First-principles data

compound	space group	system	method	remark	calculated band gap [eV]
CuGaSnS$_{4}$	I$\bar{4}$	-	HSE06+D3	-	2.31
Bi31CoO32Se16	P4mm	-	HSE	-	0.00
Ba$_{3}$PbBr$_{4}$F$_{4}$	P4mm	-	HSE06+D3	-	4.95
PbBe$_{35}$(CN$_{2}$)$_{36}$	I$\bar{4}$2m	-	HSE	-	4.48
BaPt2Zn9	I41/amd	-	r²SCAN	-	0.00
RaSm$_{2}$Mo$_{4}$O$_{16}$	C2/c	-	HSE	4f levels left out	5.05
Li4Ni3Sn5O16	P1	-	HSE	-	1.96
ScSbTe$_{3}$	Pnma	-	DD-RSH-CAM with spin-orbit coupling	-	0.99
CuCdAlS$_{3}$	Cm	-	DD-r2SCANH with spin-orbit coupling	-	2.25
Zn$_{26}$SnO$_{27}$	F$\bar{4}$3m	-	HSE	-	1.11
MnCo$_{5}$Al$_{6}$	Cmmm	-	r²SCAN	-	0.00
Cd2In2O5	R3m	start: HSE06	GW (G₀W₀@HSE06)	-	2.23